First-principles data

formula & symmetry & system & functional & remark & energy of substitution [eV] \\
\hline
CdHg₄Se₄Te & #44 & Tl replacing Hg (Tl_Hg) (site 4 of 4), 1 out of 12 & DFT-PBE & - & 0.20 \\
C15 YIr₂ & - & Cu replacing Ir (Cu_Ir), 1 out of 16 & DFT-PBE & doubtful: it includes the strain energy of another functional's geometry & 0.52 \\
ScAl2N3 & P63mc & Fe substituting for Sc, 1 in 6 & MACE-MPA-0 (machine-learned potential) & - & 3.66 \\
La₂Sb & #139 & Pb replacing Sb (Pb_Sb), 1 out of 10 & PET-OMAD-S (machine-learned potential) & - & 1.19 \\
Mg₇ZnS₈ & #65 & Ag replacing Mg (Ag_Mg) (site 1 of 4), 1 out of 21 & SevenNet-0+D3(BJ) (machine-learned potential) & - & 3.21 \\
Cu4SnAs10 & R3m & Pt substituting for Cu (4-fold site), 1 in 8 & PET-OMAD-S (machine-learned potential) & - & 0.22 \\
InGaZnO₄ & #160 & Cd replacing Zn (Cd_Zn), 1 out of 7 & PW91 & doubtful: it includes the strain energy of another functional's geometry & 1.02 \\
Co₃IrSi₄ & #146 & Sb replacing Si (Sb_Si) (next to 6 Co, 1 Ir and 6 Si), 1 out of 16 & DFT-PBE & - & 2.35 \\